[r²SCAN] copper (Fm-3m), substitutional-interstitial Al-H pair (Al on the Cu site), 108-site supercell, pair separation 2.03 Å, 4 common host neighbors, H coordinated by 5 Cu: excess relaxation volume of the pair over the two separated defects combined = 0.2 Å3, maximum host-atom displacement = 0.09 angstrom, Bader charge on Al = 1.78 e, minimum Al-Cu distance = 2.50 angstrom, distance of the aluminum atom from its nominal lattice position = 0.09 angstrom, Bader charge on H = -0.39 e